- beta-gallia, magnesium incorporated on the gallium sublattice complexed with nitrogen incorporated on the oxygen sublattice, charge +3, spin 1/2, on the O site with 3 Ga at a mean 1.91 Å and the Ga site with 6 O at a mean 2.00 Å, about C1 symmetry, nucleus: Mg with 5 O at 1.93 to 2.17 Å, part of the defect, 2.62 Å from the atom with the most spin: r²SCAN on HSE06 geometries (remark: the isotropic part lacks core polarization) isotropic ²⁵Mg hyperfine coupling a 0.35 MHz, axial ²⁵Mg hyperfine coupling b (A∥ = a + 2b) 0.16 MHz
- net reaction MoOCl4 (gas) + 2 Al(CH3)3 (gas) ⟶ Mo (solid) + 2 Al(CH3)Cl2 (gas) + CO (gas) + 3 CH4 (gas): RPBE//rev-vdW-DF2 (remark: this method missed its lab check, putting depositions too far uphill) electronic reaction energy -3.65 eV, reaction free energy with each gas at 1 bar (200 °C) -5.34 eV, reaction free energy with each gas at 1 bar (300 °C) -5.67 eV, reaction free energy with each gas at 1 bar (400 °C) -6.00 eV
- aqueous conversion of [Pd(C2H7NO)2]²⁺ (square planar, singlet, ligand bound by 2 alcohol OH and 2 amine N, protonated at coordinated alcohol O ×2) to [Pd(C2H7NO)2(H2O)2]²⁺ (square planar, singlet, ligand bound by 2 amine N, protonated at alcohol O ×2), balanced by liquid water; ligand, in any protonation state: ethanolamine: ωB97M-V/SMD//B3LYP-D4 with 12 explicit outer waters and a learned potential's vibrations (remark: not checked against measurements; unsure by about 10 kJ/mol) standard Gibbs energy change at 25 °C 0.0 kJ/mol
- m-hafnium dioxide, aluminum incorporated on the hafnium sublattice complexed with tungsten incorporated on the hafnium sublattice, charge -2, spin 3/2, about C1 symmetry, nucleus: O with 2 Hf at 2.04 to 2.13 Å and 1 W at 2.16 Å, 2.16 Å from the atom with the most spin: DD-PBE0 on HSE06 geometries isotropic ¹⁷O hyperfine coupling a 2.59 MHz, axial ¹⁷O hyperfine coupling b (A∥ = a + 2b) 1.14 MHz, quadrupole coupling eQVzz/h of ¹⁷O -2.39 MHz, net spin on the atom (in its Voronoi cell) 0.071 electrons
- Ru(C2H5)Cp(CO)2 adsorbed on Ru(10-15) precovered with 1.8 (Cp) per nm², slab area 1.69 × 10⁻¹⁴ cm² per cell: rev-vdW-DF2 shortest bond from adsorbate Ru to surface Ru 2.66 Å, shortest bond from adsorbate C to surface Ru 1.96 Å, shortest bond from adsorbate O to surface Ru 2.29 Å, longest Ru-C bond length within the adsorbate 2.30 Å, longest C-C bond length within the adsorbate 1.52 Å, longest C-O bond length within the adsorbate 1.23 Å
- low-cristobalite SiO2(101) (single-silanol coverage: 4.9 nm⁻²), band of the Si-O stretch of O bonded to Si and Y (the higher in wavenumber of 2 such; one mode per cell) at the reacting site after the step Y-O-H* + HfCl4 → Y-O-HfCl3* + HCl (earlier: YCp3 binds at O-H and loses Cp as CpH, then H2O replaces the grafted group's Cp with OH, releasing CpH (twice)), computational cell 1.6 nm² in area: DFT (PBEsol) (remark: not checked against measurements; another conformer than in r2SCAN+rVV10; one OH had gained or lost an atom beforehand, which the equation doesn't show; the product may have lower forms; rough, from few k-points) infrared intensity (per cell, summed over both in-plane directions) 200 km/mol
- gaseous Al(OH)(Me-amd), name: (N,N'-dimethylacetamidinato)(hydroxo)aluminium: ωB97M-V//ωB97X-D3(BJ) (remark: not checked against measurements) adiabatic electron affinity 0.59 eV
- the reaction H2* + Cl* → HCl* + H* on Si/Ti-terminated Ti5Si3(0001): RPBE//rev-vdW-DF2 (remark: the program warned about an electronic state; only an estimate, as no saddle converged) activation barrier from the separately adsorbed reactants 1.42 eV
- O vacancy in amorphous In–Ta–O with a cation ratio In:Ta of 5:1, mean value over the sites: DFT (r2SCAN) (remark: a learned potential made the glass; probably too shallow; leaves out levels buried in the valence band, so may be too shallow; some of its traps are shallow in r2SCAN, and may ionise in a larger cell) filled Kohn-Sham defect level relative to the conduction band minimum (charge 0) -0.74 eV
- reactant complex of the gas-phase oxidative addition NbHCp2 + SiH2Cl2 → NbH2(SiHCl2)Cp2, spin multiplicity 3: r²SCAN-D4//ωB97X-D3(BJ) (remark: not checked against measurements) enthalpy at 298 K relative to the separated reactants -16.0 kJ/mol
- splitting of surface-bound SiHCl3 into surface-bound SiCl3 and H on the Co/Si-terminated (100) face of CoSi already carrying 4.3 PF3 adsorbates per square nanometer, slab area 1.17 × 10⁻¹⁴ cm² per cell: harmonic transition-state theory on rev-vdW-DF2 (remark: this method missed its lab check on clean surfaces' barriers; may be too fast, as any rise to the separated fragments isn't counted) log10 of the reaction probability per collision from the gas (300 °C, if the layer doesn't block it) -0.5
- RuAl(110) with 1.0 bromine atoms per square nanometre on the terrace, etch step *Ru + *Br → RuBr(g) (the Ru is an adatom, and takes Br from the terrace), periodic surface cell, 1.00 nm² in area: rev-vdW-DF2//r²SCAN+rVV10 (remark: not checked against measurements; its electronic state is in doubt; r2SCAN+rVV10's magnetism here may be an artefact) reaction energy (to the adsorbed products, before desorption) -0.17 eV
- rutile germanium oxide, interstitial argon atom, growth conditions chosen to minimise the dopant's formation energy, Ar chemical potential 0 eV referenced to the element: r²SCAN with HSE06 band edges (remark: a lower state may be missing; not checked against measurements) formation energy with Fermi level at valence band top (charge +1) 9.78 eV, formation energy with Fermi level at valence band top (charge 0) 11.35 eV
- otherwise clean GaAs(111)B-2×2, reaction C2H5* → H* + C2H4(g) (β-hydride elimination; the group's β H atom goes to a surface As atom that is bonded to its site) at two atoms of one trimer (As-C2H5 and bare As), 1.66 nm² cell: RPBE//r²SCAN+rVV10 (remark: not checked against measurements; other bonds change too; the surface rearranged as it relaxed) reaction energy (to the separated products) 0.78 eV, reaction energy (to the adsorbed products, before desorption) 0.90 eV, desorption energy of the gaseous product -0.13 eV
- surface reaction cyclo[CH(SiH2)CHCHCHCH]* -> cyclo[CH(SiH)CHCHCHCH]* + H* on the (131) face of C54 TiSi2, Si/Ti-terminated, in the a < b < c setting: harmonic transition-state theory on optB88-vdW//rev-vdW-DF2 (remark: the same calculation in rev-vdW-DF2 missed its lab check on barriers) log10 of the backward rate constant in s⁻¹ (300 °C, per site at unit coverages) 6.3
- hafnium orthosilicate (HfSiO4) (I4_1/amd), silicon on the hafnium site, net spin moment: 2 μB for charge +2, 1 μB for charge +1: DFT (r2SCAN) (remark: the same atoms are lower as another defect; one charge would lose its carrier to a band; from an extrapolated curve; such values missed their lab check) relaxation energy (charge +2, from the geometry of charge +1) 0.44 eV, Huang Rhys factor (charge +2, from the geometry of charge +1) 12